Relaxed structures from a DFT study of interstitial H near the interface of amorphous Al2O3 on bixbyite In2O3(001)

They can include metastable forms and reference structures, such as a clean host or a free molecule. Learned potentials proposed many of the starting structures, and made any amorphous part.

A periodic cell (Al44HIn48O138, charge -1), relaxed in HSE06:
231
Lattice="10.1571 0 0 0 10.1571 0 0 0 26.5713" pbc="T T T"
O 1.568 1.087 0
O 6.498 3.961 0.192
O 1.931 4.474 0.174
O 3.857 9.427 0.341
In 2.653 7.716 0.908
In 0.09 4.921 1.016
In 7.869 2.652 1.148
In 7.593 7.705 1.141
In 0.205 9.786 1.08
In 5.265 0.524 1.25
In 2.709 2.785 1.188
In 5.298 5.386 1.192
O 9.306 1.195 2.108
O 1.185 6.382 2.117
O 6.303 9.052 2.127
O 4.186 4.001 2.233
O 3.986 6.749 2.293
O 1.711 9.111 2.409
O 3.65 1.308 2.536
O 8.764 4.103 2.475
O 6.762 6.284 2.499
O 9.064 8.614 2.471
O 6.489 1.679 2.639
O 1.38 3.59 2.65
In 7.821 0.08 3.322
In 2.649 5.199 3.292
In 0.486 7.711 3.631
In 5.516 7.705 3.642
In 4.907 2.641 3.749
In 9.992 2.638 3.665
In 2.669 0.11 3.969
In 7.792 5.183 4.031
O 4.016 8.68 4.731
O 1.358 1.661 4.82
O 6.447 3.635 4.813
O 9.115 6.758 4.779
O 6.794 9.139 4.84
O 8.755 1.231 4.857
O 3.66 4.094 4.901
O 1.738 6.314 4.854
O 9.213 3.989 5.241
O 6.332 6.393 5.215
O 1.269 9.068 5.192
O 4.108 1.286 5.264
In 0.171 0.457 6.204
In 2.702 2.657 6.215
In 7.79 2.651 6.21
In 5.236 4.851 6.222
In 0.171 5.537 6.195
In 2.692 7.734 6.189
In 7.769 7.734 6.188
In 5.247 9.923 6.188
O 9.198 9.079 7.135
O 6.358 1.316 7.171
O 1.284 4.003 7.188
O 4.116 6.395 7.16
O 6.817 4.075 7.541
O 8.756 6.317 7.521
O 3.671 9.159 7.519
O 1.74 1.238 7.569
O 9.14 1.688 7.622
O 1.359 6.766 7.605
O 6.435 8.715 7.602
O 4.049 3.614 7.661
In 7.776 0.131 8.388
In 2.702 5.198 8.404
In 4.896 7.748 8.724
In 9.991 7.75 8.713
In 0.52 2.659 8.753
In 5.599 2.658 8.771
In 2.722 0.128 9.088
In 7.804 5.192 9.063
O 6.454 6.764 9.784
O 1.379 8.715 9.833
O 6.828 1.26 9.935
O 4.051 1.691 9.94
O 9.137 3.614 9.87
O 3.668 6.341 9.902
O 8.789 9.179 9.872
O 1.734 4.088 9.959
O 1.292 1.325 10.327
O 6.402 4.017 10.288
O 9.24 6.383 10.271
O 4.133 9.118 10.292
In 5.284 5.552 11.238
In 7.803 7.744 11.208
In 5.228 0.497 11.341
In 2.694 2.66 11.335
In 7.8 2.674 11.305
In 0.15 4.836 11.292
In 2.728 7.775 11.259
In 0.171 9.955 11.264
O 6.441 9.132 12.085
O 4.169 3.988 12.169
O 1.255 6.392 12.304
O 9.245 1.35 12.367
O 6.85 6.348 12.541
O 8.757 4.092 12.649
O 4.073 6.764 12.579
O 9.174 8.717 12.567
O 1.727 9.138 12.582
O 6.434 1.767 12.678
O 1.351 3.632 12.72
O 3.605 1.333 12.855
In 2.743 5.269 13.336
In 7.78 0.086 13.361
H 4.302 9.057 13.734
In 0.445 7.699 13.8
In 5.61 7.744 13.78
In 4.894 2.761 13.884
In 10.016 2.751 13.967
In 7.872 5.301 14.154
In 2.617 10.148 14.181
O 3.672 4.268 14.828
O 8.929 6.996 14.798
O 7.036 8.96 14.796
O 6.627 3.526 15.104
O 6.09 6.118 15.147
O 8.675 1.211 15.169
O 1.242 1.568 15.188
O 2.174 6.587 15.182
O 5.572 1.213 15.301
O 1.009 9.106 15.271
O 9.336 4.205 15.351
Al 7.129 1.924 15.792
Al 8.07 8.109 15.918
O 3.463 9.281 16.014
Al 0.002 0.292 16.089
Al 5.99 4.778 16.261
Al 3.032 5.14 16.286
Al 2.319 7.921 16.431
Al 4.523 0.437 16.502
O 1.53 4.17 16.555
Al 10.036 4.893 16.817
Al 1.834 2.353 16.881
O 9.144 9.174 16.88
O 3.541 1.821 16.981
O 4.56 4.293 17.137
O 7.054 7.667 17.276
O 7.419 4.856 17.358
O 9.565 6.524 17.368
O 3.112 6.468 17.499
O 0.599 1.189 17.554
O 7.282 2.05 17.558
O 5.628 9.975 17.653
O 1.434 8.523 17.904
Al 7.781 6.386 18.248
Al 9.831 8.186 18.3
Al 4.016 3.133 18.416
Al 7.923 3.491 18.408
O 9.675 4.001 18.432
Al 5.929 8.334 18.539
O 2.229 2.97 18.641
Al 6.529 0.842 18.788
O 4.209 8.196 19.032
O 6.186 6.531 19.21
Al 0.735 0.802 19.292
Al 3.715 6.402 19.273
Al 2.563 8.757 19.263
O 4.982 1.857 19.427
Al 0.947 3.678 19.572
O 4.143 4.578 19.621
O 8.812 7.137 19.561
O 6.882 9.396 19.597
O 9.771 9.591 19.601
O 2.424 0.291 19.733
O 6.874 3.892 19.717
O 7.68 1.45 20.088
O 2.127 7.271 20.088
O 0.201 2.211 20.256
Al 5.919 5.297 20.504
O 1.754 4.779 20.69
Al 8.252 9.847 20.665
Al 3.909 1.034 20.765
Al 6.421 2.578 20.916
O 4.368 6.365 21.118
Al 8.448 6.856 21.273
Al 3.591 4.235 21.435
O 3.045 2.438 21.515
Al 1.497 6.374 21.455
Al 9.231 2.278 21.663
O 5.396 3.966 21.747
O 7.229 5.705 21.701
O 5.5 1.224 21.761
O 3.701 9.492 21.763
O 7.829 8.432 21.856
O 9.96 6.203 21.991
O 9.138 0.538 22.066
O 7.715 2.982 22.113
Al 3.997 7.727 22.167
O 0.168 3.391 22.594
O 2.359 7.31 22.744
Al 1.871 2.811 22.899
O 1.464 0.93 22.952
Al 6.87 4.286 23.035
O 2.804 4.443 23.072
Al 2.918 10.142 23.192
Al 10.148 0.046 23.417
Al 9.931 4.989 23.366
Al 6.886 8.341 23.373
Al 5.689 1.208 23.495
O 5.18 7.757 23.504
O 0.105 8.533 23.946
O 6.849 10.045 24.026
O 4.074 0.899 24.14
O 8.395 4.731 24.118
O 6.118 2.748 24.177
O 6.083 5.408 24.164
O 7.915 7.426 24.449
O 0.89 5.828 24.493
Al 1.745 7.633 24.482
O 2.487 9.293 24.624
O 1.675 2.984 24.68
O 9.472 1.001 24.808
Al 4.824 6.37 24.913
Al 2.399 4.736 25.002
Al 7.476 5.835 25.219
Al 7.9 0.331 25.402
O 3.138 6.805 25.383
Al 9.438 7.78 25.399
Al 0.448 2.175 25.616
Al 5.297 3.233 25.639
O 4.186 4.611 25.558
Al 3.201 0.419 25.744
O 6.042 6.731 26.292
O 0.867 8.041 26.32
O 8.602 9.134 26.336
O 4.215 1.956 26.445
O 6.926 1.149 26.547
O 8.792 6.327 26.512
O 9.563 3.167 26.568

A periodic cell (Al44In48O138), relaxed in r2SCAN:
230
Lattice="10.1571 0 0 0 10.1571 0 0 0 26.5713" pbc="T T T"
O 6.569 4.011 0.135
O 1.97 4.53 0.199
O 3.876 9.414 0.331
In 2.652 7.721 0.917
In 0.102 4.938 1.025
In 7.889 2.668 1.144
In 7.593 7.714 1.135
In 0.211 9.796 1.072
In 2.717 2.798 1.179
In 5.3 5.391 1.175
In 5.273 0.536 1.252
O 9.314 1.21 2.107
O 1.184 6.409 2.131
O 6.306 9.069 2.129
O 4.201 4.006 2.228
O 3.988 6.762 2.297
O 1.717 9.128 2.412
O 3.648 1.32 2.532
O 8.763 4.125 2.48
O 6.756 6.296 2.499
O 9.063 8.627 2.465
O 6.496 1.71 2.632
O 1.38 3.607 2.645
In 7.821 0.096 3.323
In 2.647 5.223 3.296
In 0.476 7.736 3.643
In 5.499 7.726 3.641
In 9.982 2.667 3.67
In 4.905 2.658 3.752
In 2.651 0.139 3.974
In 7.778 5.209 4.035
O 3.996 8.703 4.746
O 1.341 1.694 4.83
O 6.43 3.665 4.823
O 9.094 6.795 4.798
O 6.777 9.171 4.848
O 8.735 1.258 4.868
O 3.645 4.129 4.904
O 1.726 6.339 4.876
O 6.306 6.425 5.226
O 1.24 9.1 5.207
O 4.083 1.32 5.274
O 9.198 4.02 5.256
In 0.143 0.488 6.216
In 2.674 2.699 6.218
In 7.766 2.686 6.218
In 5.208 4.89 6.23
In 0.145 5.577 6.214
In 2.662 7.769 6.208
In 7.742 7.767 6.199
In 5.219 9.951 6.192
O 6.322 1.353 7.18
O 1.257 4.047 7.206
O 4.091 6.434 7.207
O 9.17 9.114 7.173
O 3.629 9.203 7.543
O 1.703 1.283 7.584
O 9.101 1.724 7.644
O 6.786 4.118 7.557
O 8.721 6.357 7.553
O 1.327 6.817 7.648
O 6.4 8.742 7.621
O 4.008 3.659 7.675
In 7.739 0.162 8.396
In 2.673 5.249 8.433
In 4.853 7.798 8.75
In 0.48 2.709 8.758
In 5.558 2.701 8.767
In 9.939 7.79 8.754
In 2.667 0.176 9.101
In 7.75 5.249 9.085
O 6.404 6.832 9.845
O 6.774 1.281 9.944
O 9.097 3.671 9.873
O 1.315 8.773 9.887
O 8.707 9.22 9.937
O 4 1.75 9.953
O 1.697 4.145 9.979
O 3.621 6.395 9.987
O 6.342 4.068 10.304
O 9.174 6.446 10.327
O 4.082 9.169 10.314
O 1.24 1.38 10.36
In 5.186 0.543 11.326
In 2.655 2.714 11.341
In 7.754 2.718 11.28
In 0.116 4.901 11.293
In 5.234 5.616 11.278
In 7.724 7.798 11.284
In 2.674 7.854 11.305
In 0.108 10.011 11.304
O 4.114 4.066 12.195
O 6.249 9.127 12.244
O 1.226 6.464 12.319
O 9.151 1.389 12.373
O 8.705 4.147 12.637
O 6.785 6.365 12.611
O 9.097 8.786 12.643
O 6.386 1.821 12.651
O 1.316 3.68 12.736
O 4.015 6.926 12.733
O 1.705 9.237 12.668
O 3.594 1.337 12.883
In 7.653 0.12 13.417
In 2.686 5.306 13.377
In 0.432 7.767 13.834
In 4.886 2.78 13.887
In 9.91 2.794 13.903
In 5.546 7.671 13.947
In 7.847 5.314 14.184
In 2.468 0.242 14.294
O 3.683 4.263 14.834
O 8.901 7.032 14.801
O 6.91 8.936 14.88
O 0.993 1.612 15.13
O 6.636 3.505 15.11
O 8.6 1.13 15.179
O 5.655 1.152 15.195
O 2.077 6.475 15.211
O 6.063 6.061 15.25
O 9.312 4.216 15.352
O 1.093 9.131 15.354
O 3.803 8.858 15.519
Al 7.126 1.914 15.795
Al 8.04 8.106 15.931
Al 10.088 0.291 16.094
Al 4.628 0.157 16.222
O 3.241 1.251 16.293
Al 6.011 4.692 16.325
Al 3.034 5.042 16.303
Al 2.423 7.84 16.34
O 1.542 4.08 16.562
Al 1.835 2.241 16.78
Al 10.062 4.845 16.813
O 9.15 9.13 16.879
O 4.581 4.042 17.131
O 7.075 7.619 17.291
O 7.448 4.797 17.397
O 9.612 6.473 17.37
O 7.272 2.028 17.547
O 3.262 6.386 17.461
O 0.582 1.158 17.55
O 5.609 9.929 17.581
O 1.535 8.46 17.832
Al 7.801 6.339 18.261
Al 9.896 8.116 18.264
Al 7.971 3.419 18.449
O 9.734 3.924 18.418
O 2.391 2.821 18.528
Al 5.951 8.308 18.519
Al 4.128 3.208 18.604
Al 6.512 0.814 18.736
O 4.237 8.201 19.001
O 6.166 6.492 19.198
Al 2.586 8.721 19.242
Al 0.755 0.74 19.28
Al 3.82 6.416 19.275
O 4.97 1.79 19.372
Al 1.064 3.591 19.491
O 8.829 7.095 19.553
O 6.887 9.389 19.563
O 9.809 9.522 19.571
O 2.441 0.248 19.723
O 6.871 3.865 19.717
O 4.194 4.601 19.675
O 7.71 1.445 20.02
O 2.175 7.215 20.045
O 0.291 2.17 20.239
O 1.809 4.716 20.628
Al 5.974 5.299 20.552
Al 8.276 9.827 20.635
Al 3.937 0.988 20.762
Al 6.506 2.554 20.937
O 4.439 6.388 21.132
Al 8.508 6.842 21.28
Al 1.546 6.316 21.421
O 3.099 2.421 21.508
Al 3.651 4.212 21.484
O 5.554 1.207 21.735
Al 9.328 2.275 21.665
O 7.292 5.688 21.71
O 5.45 3.946 21.766
O 7.859 8.421 21.834
O 3.735 9.489 21.758
O 9.18 0.527 22.022
O 10.014 6.17 21.977
O 7.796 2.967 22.102
Al 4.03 7.727 22.189
O 0.232 3.39 22.595
O 2.379 7.295 22.71
Al 1.921 2.805 22.922
O 1.488 0.935 22.951
Al 6.923 4.25 23.064
O 2.837 4.456 23.065
Al 2.938 10.137 23.187
Al 0.007 0.039 23.402
Al 9.961 4.979 23.375
Al 6.929 8.32 23.372
Al 5.72 1.185 23.484
O 5.213 7.759 23.518
O 0.123 8.527 23.929
O 6.886 10.032 24.01
O 4.096 0.906 24.12
O 8.431 4.691 24.134
O 6.161 2.731 24.158
O 6.113 5.394 24.154
O 7.95 7.38 24.434
O 0.901 5.836 24.497
Al 1.76 7.622 24.457
O 2.522 9.273 24.609
O 1.72 3.006 24.699
O 9.491 1.012 24.782
Al 4.861 6.372 24.901
Al 2.438 4.782 25.033
Al 7.497 5.787 25.25
O 3.152 6.764 25.332
Al 7.922 0.341 25.395
Al 9.457 7.764 25.392
Al 0.472 2.178 25.604
Al 5.343 3.222 25.632
O 4.227 4.599 25.572
Al 3.223 0.412 25.739
O 6.058 6.747 26.282
O 0.889 8.038 26.304
O 8.617 9.132 26.315
O 4.242 1.955 26.435
O 6.936 1.171 26.527
O 8.81 6.321 26.521
O 1.59 1.081 26.551
O 9.6 3.172 26.567

A periodic cell (Al88HIn96O276, charge +1), relaxed in HSE06:
461
Lattice="10.1571 10.1571 0 -10.1571 10.1571 0 0 0 26.5713" pbc="T T T"
O -3.714 3.997 0.175
O -3.715 14.156 0.173
O 1.949 4.499 0.27
O 1.945 14.656 0.265
O -6.287 9.494 0.363
O 3.87 9.493 0.36
In -7.48 7.787 0.958
In 2.679 7.786 0.957
In -2.288 2.693 1.124
In 0.084 4.955 1.091
In 0.212 9.845 1.081
In -2.289 12.851 1.124
In 0.083 15.112 1.091
In 0.21 20.002 1.081
In -2.544 7.763 1.152
In 7.612 7.763 1.151
In 2.71 12.951 1.247
In 2.711 2.792 1.25
In -4.803 5.44 1.273
In 5.356 5.44 1.274
In -4.866 10.736 1.252
In 5.29 10.735 1.252
O -0.848 1.246 2.106
O 1.194 6.435 2.145
O -3.844 9.098 2.134
O 6.312 9.098 2.139
O -0.848 11.404 2.104
O 1.191 16.592 2.147
O -5.965 14.207 2.247
O 4.19 14.207 2.245
O -6.153 6.799 2.332
O 4.007 6.799 2.333
O -8.446 9.174 2.42
O 1.713 9.174 2.418
O -1.419 4.135 2.486
O -3.361 6.349 2.53
O -1.082 8.671 2.479
O -1.42 14.294 2.488
O -3.36 16.506 2.532
O -1.084 18.825 2.481
O -6.495 11.502 2.557
O 3.662 11.502 2.556
O -3.661 11.892 2.633
O 6.496 11.889 2.633
O 1.37 3.634 2.69
O 1.368 13.792 2.687
In 2.651 5.248 3.319
In -2.335 10.286 3.33
In 7.821 10.284 3.332
In 2.649 15.405 3.319
In -0.18 2.674 3.688
In -4.638 7.769 3.669
In 0.481 7.761 3.653
In 5.521 7.767 3.673
In -0.181 12.833 3.687
In 0.478 17.918 3.654
In -5.244 12.84 3.769
In 4.912 12.839 3.767
In -7.495 10.314 3.997
In 2.666 10.313 3.997
In -2.367 5.225 4.064
In -2.366 15.384 4.067
O 1.346 1.699 4.841
O -1.05 6.806 4.804
O -6.154 8.727 4.761
O 4.007 8.725 4.765
O 1.348 11.857 4.837
O -3.717 13.84 4.835
O 6.44 13.837 4.83
O -1.051 16.965 4.816
O 3.655 4.139 4.917
O 1.73 6.359 4.883
O -3.37 9.191 4.855
O 6.79 9.19 4.865
O -1.413 11.433 4.87
O 8.745 11.428 4.872
O 3.656 14.295 4.914
O 1.726 16.515 4.884
O -3.84 6.438 5.234
O 6.32 6.438 5.24
O -8.908 9.11 5.212
O 1.256 9.11 5.21
O -0.955 4.032 5.261
O -6.061 11.493 5.283
O 4.1 11.49 5.283
O -0.956 14.193 5.266
In 0.151 0.493 6.225
In -2.382 2.691 6.229
In 2.683 2.704 6.228
In 0.157 5.584 6.219
In -7.489 7.777 6.216
In -2.406 7.778 6.205
In 2.674 7.775 6.218
In 7.753 7.778 6.216
In -4.932 9.966 6.207
In 5.228 9.963 6.215
In 0.153 10.65 6.218
In -2.382 12.853 6.231
In 2.686 12.861 6.225
In -4.941 15.058 6.242
In 5.218 15.057 6.238
In 0.156 15.743 6.227
O 1.266 4.048 7.208
O -6.064 6.438 7.197
O 4.101 6.439 7.209
O -0.978 9.119 7.169
O -3.819 11.518 7.182
O 6.343 11.509 7.188
O 1.27 14.206 7.207
O -0.977 19.275 7.188
O -6.519 9.201 7.546
O -1.044 1.721 7.642
O -3.361 4.12 7.556
O -1.427 6.361 7.55
O 1.336 6.813 7.644
O 6.41 8.74 7.641
O -3.752 8.752 7.619
O 3.647 9.198 7.551
O -8.445 11.439 7.588
O 1.717 11.436 7.582
O -1.041 11.88 7.637
O -3.366 14.281 7.569
O -1.43 16.52 7.572
O -6.135 13.822 7.677
O 4.026 13.822 7.673
O 1.33 16.971 7.651
In 2.678 5.241 8.43
In -2.406 10.32 8.391
In 7.755 10.317 8.408
In 2.685 15.4 8.427
In -5.298 7.793 8.745
In -0.213 7.782 8.747
In 0.493 2.701 8.758
In 4.864 7.789 8.762
In -4.591 12.859 8.77
In 0.502 12.854 8.752
In 5.575 12.861 8.767
In -0.213 17.939 8.766
In -2.39 5.244 9.084
In -7.486 10.318 9.103
In 2.679 10.32 9.099
In -2.391 15.398 9.098
O -3.747 6.821 9.828
O -1.044 3.663 9.868
O 6.408 6.82 9.901
O 1.324 8.757 9.877
O -1.436 9.211 9.92
O 8.716 9.2 9.949
O -3.37 11.44 9.932
O 6.793 11.439 9.941
O -6.144 11.888 9.93
O 4.02 11.885 9.922
O -1.038 13.819 9.858
O 1.32 18.911 9.896
O 1.703 4.127 9.98
O 3.632 6.38 9.963
O 1.718 14.279 9.974
O 3.63 16.542 9.961
O -3.789 4.064 10.298
O -0.968 6.434 10.321
O -6.078 9.153 10.313
O 4.083 9.151 10.323
O -3.787 14.223 10.315
O 1.242 1.357 10.354
O 1.258 11.518 10.35
O -0.979 16.583 10.353
In -2.378 2.714 11.275
In 2.663 2.68 11.33
In 0.132 4.882 11.293
In -4.91 5.607 11.27
In 5.233 5.593 11.287
In -7.474 7.821 11.297
In -2.435 7.792 11.261
In 2.664 7.815 11.283
In 7.734 7.774 11.303
In 0.119 9.992 11.282
In -4.965 10.688 11.313
In 5.196 10.697 11.308
In 2.69 12.838 11.333
In -2.371 12.853 11.258
In 0.161 15.026 11.278
In 0.114 20.148 11.305
O -3.867 9.143 12.215
O 6.289 9.135 12.223
O -6.043 14.196 12.167
O 4.141 14.194 12.165
O 1.229 6.428 12.344
O -0.986 1.363 12.383
O -0.981 11.52 12.357
O 1.229 16.574 12.35
O -1.408 4.119 12.631
O -3.362 6.374 12.592
O -1.065 8.772 12.618
O -3.738 11.975 12.63
O 6.419 11.959 12.63
O -1.373 14.254 12.607
O 1.355 3.652 12.749
O -6.133 6.875 12.679
O 4.015 6.874 12.669
O -8.487 9.181 12.662
O 1.676 9.187 12.651
O 1.369 13.799 12.74
O -3.403 16.501 12.743
O -1.072 18.913 12.655
O -6.553 11.462 12.829
O 3.626 11.462 12.839
In 2.72 5.27 13.388
In -2.478 10.283 13.41
In 7.672 10.296 13.435
In 2.743 15.425 13.376
In 0.381 7.751 13.783
In 5.473 7.832 13.841
In -5.27 12.884 13.818
In 0.401 17.891 13.792
In -0.167 2.734 13.904
In -4.638 7.753 13.914
In -0.136 12.85 13.887
In 4.92 12.889 13.852
In -2.294 5.314 14.138
In -2.196 15.407 14.117
In -7.606 10.218 14.279
In 2.556 10.219 14.266
O 3.863 4.274 14.811
O -1.257 6.994 14.845
O 3.82 14.405 14.807
O 6.983 8.909 14.866
O -3.184 8.981 14.874
O -1.273 17.108 14.876
O -5.978 9.077 14.956
O 4.166 9.066 14.975
O -3.442 13.82 15.046
O 1.043 1.406 15.071
O -3.454 3.567 15.082
O 1.062 11.55 15.071
O -4.047 6.148 15.237
O 2.126 6.266 15.243
O -1.483 11.302 15.174
O 8.66 11.255 15.211
O 5.807 11.385 15.198
O -4.373 11.478 15.216
O 2.119 16.434 15.242
O -0.829 4.155 15.319
O -0.804 14.281 15.322
O 1.105 8.892 15.428
O 1.069 19.051 15.431
O 5.725 6.236 15.547
Al -2.891 12.201 15.755
Al 7.246 12.16 15.79
Al -2.168 8.077 15.937
Al 8.065 8.117 15.943
Al -0.017 0.182 16.092
Al -5.372 10.316 16.069
Al -0.012 10.322 16.086
Al 4.77 10.303 16.092
Al -4.14 4.745 16.246
H 6.048 6.861 16.237
O -6.838 11.303 16.239
Al 3.043 4.921 16.277
O 3.34 11.321 16.253
Al -4.209 14.798 16.304
Al 3.052 15.075 16.28
O 1.593 3.855 16.4
O 1.598 14.012 16.407
Al 1.907 2.081 16.723
Al 0.043 4.763 16.704
Al 1.655 7.283 16.663
Al 1.918 12.239 16.729
Al 0.058 14.914 16.711
Al 1.66 17.431 16.676
O -1.022 9.062 16.905
O -1.017 19.23 16.954
O -5.587 14.156 17.138
O 4.622 14.252 17.118
O 0.095 6.492 17.178
O 0.09 16.647 17.183
O 7.031 7.569 17.284
O -2.711 4.88 17.387
O -3.095 7.609 17.352
O -2.739 15.029 17.372
O 0.632 1.067 17.53
O 0.634 11.227 17.523
O -2.874 12.244 17.524
O 2.844 6.108 17.631
O -4.583 9.904 17.565
O 5.574 9.883 17.58
O 7.293 12.215 17.556
O 2.838 16.267 17.632
O 1.453 8.482 18.021
O 1.466 18.643 18.018
O -0.412 3.931 18.296
O -0.411 14.096 18.303
Al -2.176 3.478 18.404
Al -2.569 6.326 18.395
Al -0.305 8.143 18.354
Al -2.17 13.623 18.415
Al -2.557 16.471 18.388
Al -0.276 18.311 18.388
O 2.407 2.756 18.476
O 2.445 12.934 18.461
Al -4.305 8.301 18.57
Al 5.835 8.3 18.596
Al -6.037 13.324 18.602
Al 4.167 13.359 18.561
Al -3.659 10.979 18.701
Al 6.506 10.969 18.719
O -6.017 7.992 18.962
O 4.129 7.991 18.969
Al 1.065 3.601 19.346
Al -7.552 8.716 19.348
Al 2.591 8.712 19.35
Al -9.386 10.881 19.278
Al 0.755 10.867 19.267
Al 1.091 13.752 19.345
Al 3.308 6.195 19.401
O -3.947 6.598 19.395
O 6.209 6.599 19.364
O -1.258 6.96 19.441
O -5.161 11.956 19.385
O 4.999 11.96 19.37
Al 3.347 16.372 19.395
O -1.267 17.13 19.434
O -3.346 9.42 19.588
O 6.846 9.393 19.57
O -0.426 9.546 19.593
O -0.399 19.705 19.618
O -3.23 3.904 19.72
O 4.268 4.555 19.664
O -3.234 14.083 19.712
O 4.284 14.723 19.656
O -7.695 10.421 19.768
O 2.449 10.421 19.76
O -2.449 11.623 20.007
O 7.7 11.592 20.046
O 0.285 2.204 20.167
O 1.852 4.911 20.208
O 0.296 12.359 20.155
O 1.872 15.053 20.228
O 2.111 7.336 20.315
O 2.111 17.49 20.301
Al -4.212 5.321 20.593
Al -1.925 9.844 20.647
Al -4.218 15.49 20.589
Al 8.245 9.845 20.66
Al -6.213 11.166 20.792
Al 3.926 11.178 20.777
Al -3.66 12.736 20.914
Al 6.491 12.729 20.923
O -5.871 6.27 21.208
O 4.298 6.269 21.205
Al -1.591 6.792 21.251
Al -1.587 16.956 21.256
Al 3.714 4.242 21.433
Al 3.698 14.405 21.417
O -7.045 12.64 21.514
O 3.099 12.644 21.506
Al -0.89 2.275 21.575
Al 1.661 6.169 21.642
Al -0.88 12.437 21.564
Al 1.673 16.329 21.638
O -2.846 5.684 21.728
O -4.607 11.396 21.739
O 5.53 11.393 21.736
O -2.849 15.853 21.717
O -2.26 8.383 21.79
O 7.898 8.386 21.794
O -6.408 9.509 21.784
O 3.736 9.508 21.776
O -4.693 14.115 21.787
O 5.453 14.112 21.788
O -0.105 6.127 22
O -0.98 10.706 22.003
O 9.184 10.702 22.019
O -0.098 16.288 21.991
O -2.397 2.954 22.11
O -2.387 13.12 22.095
Al -6.162 7.725 22.198
Al 3.988 7.725 22.192
O 0.15 3.401 22.501
O 0.156 13.561 22.492
O 2.487 4.682 22.654
O 2.492 14.842 22.669
Al 1.829 2.87 22.812
Al 1.831 13.029 22.813
O 2.408 7.351 22.869
O 1.496 11.143 22.946
O 2.408 17.518 22.865
O -8.653 11.143 22.95
Al -3.213 4.25 23.089
Al -3.207 14.408 23.085
Al -7.211 10.167 23.213
Al 2.94 10.168 23.208
Al -3.21 8.316 23.339
Al 6.943 8.319 23.342
Al 0.017 0.095 23.41
Al -0.188 4.967 23.403
Al 0.007 10.252 23.4
Al -0.18 15.127 23.397
O -4.926 7.746 23.484
O 5.227 7.747 23.48
Al -4.416 11.363 23.486
Al 5.731 11.365 23.483
O 0.124 8.594 23.962
O -3.246 10.04 23.982
O 6.905 10.043 23.982
O 0.126 18.749 23.965
O -6.036 11.092 24.131
O 4.112 11.095 24.128
O -1.717 4.702 24.165
O -4.022 5.405 24.177
O -3.985 12.906 24.171
O 6.164 12.905 24.173
O -1.712 14.865 24.155
O -4.019 15.564 24.172
O -2.197 7.416 24.439
O -2.198 17.576 24.439
Al 1.77 7.715 24.547
Al 1.77 17.873 24.546
O 1.654 3.171 24.591
O 0.875 5.882 24.558
O 1.649 13.328 24.591
O 0.875 16.044 24.555
O -7.648 9.365 24.665
O 2.51 9.362 24.661
O -0.658 1.072 24.786
O -0.662 11.231 24.779
Al -5.32 6.361 24.902
Al 4.837 6.361 24.898
Al 2.327 4.878 25.168
Al -2.652 5.843 25.245
Al 2.327 15.035 25.163
Al -2.65 16.001 25.242
O 4.109 4.595 25.283
O 4.108 14.754 25.295
Al -0.695 7.805 25.405
Al -2.223 10.523 25.382
Al 7.933 10.524 25.38
Al -0.695 17.962 25.406
O 3.146 6.821 25.467
O 3.145 16.981 25.465
Al 0.476 2.272 25.582
Al 0.472 12.428 25.58
Al -4.891 13.437 25.583
Al 5.265 13.437 25.587
Al -6.925 10.647 25.761
Al 3.23 10.645 25.758
O -4.123 6.728 26.297
O 6.033 6.727 26.295
O 0.891 8.092 26.332
O -1.531 9.17 26.324
O 8.623 9.17 26.324
O 0.89 18.25 26.336
O -5.939 12.176 26.441
O 4.216 12.174 26.441
O -1.358 6.365 26.542
O -8.563 11.346 26.537
O -3.208 11.331 26.528
O 1.591 11.344 26.534
O 6.949 11.33 26.529
O -1.359 16.522 26.54
O -0.572 3.233 26.568
O -0.576 13.39 26.566
